First-principles data

r2SCAN+SOC predicts that Cs$_{2}$LaAcO$_{4}$ (space group P2/m, No. 10) has a valence-band spin splitting of 0.00 meV, a spin-splitting parameter α of the valence band of 0.00 eV Å, a spin splitting Δ$_{CB}$ of 0.00 meV and a spin-splitting parameter α of the conduction band of 0.00 eV Å. r2SCAN+SOC gives CaAl12O19 (space group P63/mmc) a valence-band spin splitting of 0.00 meV, a spin-splitting parameter α of the valence band of 0.00 eV Å, a spin splitting Δ$_{CB}$ of 0.00 meV and a spin-splitting parameter α of the conduction band of 0.00 eV Å. r2SCAN+SOC gives Ca$_{3}$P$_{2}$S$_{8}$ (space group P-3m1, No. 164) a valence-band spin splitting of 0.00 meV, a spin-splitting parameter α of the valence band of 0.00 eV Å, a spin splitting Δ$_{CB}$ of 0.00 meV and a spin-splitting parameter α of the conduction band of 0.00 eV Å. r2SCAN+SOC predicts that CsRbNaCl$_{3}$ (space group P2$_{1}$/m, No. 11) has a valence-band spin splitting of 0.00 meV, a spin-splitting parameter α of the valence band of 0.00 eV Å, a spin splitting Δ$_{CB}$ of 0.00 meV and a spin-splitting parameter α of the conduction band of 0.00 eV Å. r2SCAN+SOC gives CdSn$_{2}$Br$_{6}$ (space group R-3m, No. 166) a valence-band spin splitting of 0.00 meV, a spin-splitting parameter α of the valence band of 0.00 eV Å, a spin splitting Δ$_{CB}$ of 0.00 meV and a spin-splitting parameter α of the conduction band of 0.00 eV Å. r2SCAN+SOC gives SrSnF$_{6}$ (space group R-3, No. 148) a valence-band spin splitting of 0.00 meV, a spin-splitting parameter α of the valence band of 0.00 eV Å, a spin splitting Δ$_{CB}$ of 0.00 meV and a spin-splitting parameter α of the conduction band of 0.00 eV Å. r2SCAN+SOC gives C$_{10}$H$_{9}$NO$_{2}$Se (space group P-1, No. 2) a valence-band spin splitting of 0.00 meV, a spin-splitting parameter α of the valence band of 0.00 eV Å, a spin splitting Δ$_{CB}$ of 0.00 meV and a spin-splitting parameter α of the conduction band of 0.00 eV Å. r2SCAN+SOC predicts that C$_{14}$H$_{13}$BClF$_{2}$N$_{3}$O (space group P-1, No. 2) has a valence-band spin splitting of 0.00 meV, a spin-splitting parameter α of the valence band of 0.00 eV Å, a spin splitting Δ$_{CB}$ of 0.00 meV and a spin-splitting parameter α of the conduction band of 0.00 eV Å.